Simulation summary

LDA predicts that Br at the Se position (6-fold site) in CsCuZrSe$_{3}$ (No. 63) (1/18 substitution) (remark: doubtful) has a total magnetization of the cell of 0.000 Bohr magnetons and a largest local magnetic moment (spin contribution) of 0.000 Bohr magnetons.

r²SCAN+rVV10 predicts that a neutral Ta vacancy (4-fold site) in KTaO3 (C2/c) (40-atom cell) has a total magnetization of the cell of 1 Bohr magnetons and a largest local magnetic moment (spin contribution) of 0.651 Bohr magnetons.

GAM gives Sb at the S position (next to 4 Zn) in Mg$_{3}$Zn$_{4}$S$_{2}$Se$_{5}$ (No. 160) (1/6 substitution) a total magnetization of the cell of 1 Bohr magnetons and a largest local magnetic moment (spin contribution) of 0.227 Bohr magnetons.

r²SCAN+rVV10 predicts that N at the O position (site 3 of 3) in La$_{2}$CrO$_{6}$ (No. 15) (1/24 substitution) has a total magnetization of the cell of 1 Bohr magnetons and a largest local magnetic moment (spin contribution) of 0.788 Bohr magnetons.

r2SCAN gives a neutral vacant Y site in YSc$_{3}$Al$_{2}$N$_{6}$ (No. 164) (calculated in a cell of 48 atoms) (remark: doubtful: the moment doesn't fit the electron count, so bands are partly filled on this k-mesh) a total magnetization of the cell of 2.172 Bohr magnetons and a largest local magnetic moment (spin contribution) of 0.192 Bohr magnetons.

r2SCAN gives As at the O position in delafossite AgAlO$_{2}$ (No. 166) (1/14 substitution) a total magnetization of the cell of 1 Bohr magnetons and a largest local magnetic moment (spin contribution) of 0.340 Bohr magnetons.

r2SCAN predicts that Br at the Se position in Cs$_{2}$NbSeCl$_{5}$ (No. 107) (1/4 substitution) has a total magnetization of the cell of 1 Bohr magnetons and a largest local magnetic moment (spin contribution) of 0.718 Bohr magnetons.

r2SCAN predicts that a neutral Cs vacancy (site 1 of 2) in CsNiF3 (R3m) (30-atom cell) (remark: doubtful: the moment doesn't fit the electron count, so bands are partly filled on this k-mesh) has a total magnetization of the cell of 4.714 Bohr magnetons and a largest local magnetic moment (spin contribution) of 1.891 Bohr magnetons.

LDA predicts that As at the S position in Ba$_{3}$SSe$_{2}$ (No. 15) (1/6 substitution) has a total magnetization of the cell of 1 Bohr magnetons and a largest local magnetic moment (spin contribution) of 0.571 Bohr magnetons.

PBEsol gives a neutral vacant Si site (site 1 of 4) in H-type La$_{2}$Si$_{2}$O$_{7}$ (No. 2) (calculated in a cell of 44 atoms) a total magnetization of the cell of 2 Bohr magnetons and a largest local magnetic moment (spin contribution) of 0.605 Bohr magnetons.

PBEsol predicts that Zr at the vanadium position in Ca$_{2}$VO$_{3}$ (No. 12) (1/8 substitution) (remark: doubtful: the moment doesn't fit the electron count, so bands are partly filled on this k-mesh) has a total magnetization of the cell of 1.378 Bohr magnetons and a largest local magnetic moment (spin contribution) of 2.071 Bohr magnetons.

PBEsol predicts that S at the O position in GdBi$_{2}$O$_{4}$Cl (No. 123) (1/16 substitution) has a total magnetization of the cell of 28 Bohr magnetons and a largest local magnetic moment (spin contribution) of 6.775 Bohr magnetons.

r²SCAN+rVV10 predicts that a neutral O interstitial in LiMnO2 (Fddd) (32-atom cell) has a total magnetization of the cell of 0.000 Bohr magnetons and a largest local magnetic moment (spin contribution) of 3.361 Bohr magnetons.

rMS-RPBEl gives Cd substituting for In (next to 4 As) in In3Ga4P3As4 (R3m) (1 in 9) (remark: doubtful) a total magnetization of the cell of 0.482 Bohr magnetons and a largest local magnetic moment (spin contribution) of 0.042 Bohr magnetons.

r²SCAN+rVV10 gives a neutral vacant Al site in Ga$_{5}$AlN$_{6}$ (No. 25) (calculated in a cell of 48 atoms) a total magnetization of the cell of 3 Bohr magnetons and a largest local magnetic moment (spin contribution) of 0.561 Bohr magnetons.

HSE06 gives Co at the Nb position in Cu$_{3}$Nb$_{2}$O$_{8}$ (No. 2) (1/4 substitution) (remark: not the ground state; doubtful) a total magnetization of the cell of 4 Bohr magnetons and a largest local magnetic moment (spin contribution) of 0.958 Bohr magnetons.

PBEsol gives a neutral vacant C site in K$_{2}$MgC$_{2}$O$_{6}$ (No. 166) (calculated in a cell of 44 atoms) a total magnetization of the cell of 4 Bohr magnetons and a largest local magnetic moment (spin contribution) of 1.159 Bohr magnetons.

PBEsol predicts that a neutral vacant Pb site (site 2 of 2) in Pb$_{3}$CdSeTe$_{3}$ (No. 47) (calculated in a cell of 32 atoms) (remark: doubtful) has a total magnetization of the cell of 0.282 Bohr magnetons and a largest local magnetic moment (spin contribution) of 0.031 Bohr magnetons.

PBEsol+U gives Rh substituting for Ni in 2H-BaNiO3 (P63/mmc) (1 in 6) a total magnetization of the cell of 1 Bohr magnetons and a largest local magnetic moment (spin contribution) of 0.615 Bohr magnetons.

BLYP+D3 predicts that Sb at the Te position (site 2 of 2) in BaSrTe$_{2}$ (No. 160) (1/14 substitution) has a total magnetization of the cell of 1 Bohr magnetons and a largest local magnetic moment (spin contribution) of 0.615 Bohr magnetons.

PBEsol gives Ni substituting for Ge in chalcopyrite CdGeP2 (I-42d) (1 in 8) (remark: doubtful) a total magnetization of the cell of 0.146 Bohr magnetons and a largest local magnetic moment (spin contribution) of 0.055 Bohr magnetons.

r²SCAN+D3(BJ) predicts that a neutral vacant As site (site 1 of 3) in Ga$_{4}$AlAs$_{5}$ (No. 119) (calculated in a cell of 50 atoms) has a total magnetization of the cell of 1 Bohr magnetons and a largest local magnetic moment (spin contribution) of 0.132 Bohr magnetons.

vdW-DF gives Li at the Zn position in MgZnO$_{2}$ (No. 122) (biaxial ε$_{∥}$ = +0.75% on (001), 25% Li) a total magnetization of the cell of 0.939 Bohr magnetons and a largest local magnetic moment (spin contribution) of 0.151 Bohr magnetons.

LDA predicts that a neutral vacant Nb site (site 1 of 2) in K$_{3}$TaNb$_{2}$O$_{9}$ (No. 6) (calculated in a cell of 30 atoms) (remark: doubtful: the moment doesn't fit the electron count, so bands are partly filled on this k-mesh) has a total magnetization of the cell of 4.875 Bohr magnetons and a largest local magnetic moment (spin contribution) of 0.913 Bohr magnetons.